Computed values

When Li4H7N3 in P1, #1 is calculated with DD-r²SCANH, the excess of the least direct gap over the band gap by DD-r2SCANH is 0.21 eV. When NaCuSe (sodium copper selenide) in P6_3/mmc, #194 is calculated with DD-r²SCANH with spin-orbit coupling, the excess of the least direct gap over the band gap by DD-r2SCANH is 0.00 eV. We ran DD-r²SCANH on VLi4O4F in P2_1, #4 and found that its excess of the least direct gap over the band gap by DD-r2SCANH is 0.01 eV. When Fr2GeH6 in Fm-3m, #225 is calculated with DD-r²SCANH with spin-orbit coupling, the excess of the least direct gap over the band gap by DD-r2SCANH is 0.36 eV. When tantalum pentoxide in I4_1/amd, #141 is calculated with DD-r²SCANH with spin-orbit coupling, the excess of the least direct gap over the band gap by DD-r2SCANH is 0.46 eV. We ran DD-r²SCANH with spin-orbit coupling on Ag3TaS4 (silver tantalum sulfide) in P-43m, #215 and found that its excess of the least direct gap over the band gap by DD-r2SCANH is 0.49 eV. When SrSm2BeO5 (strontium samarium beryllium oxide) in P222_1, #17 is calculated with DD-r²SCANH (remark: 4f levels left out), the excess of the least direct gap over the band gap by DD-r2SCANH is 0.00 eV. We ran DD-r²SCANH with spin-orbit coupling on Na4BiAlO6 in C2 and found that its excess of the least direct gap over the band gap by DD-r2SCANH is 0.04 eV.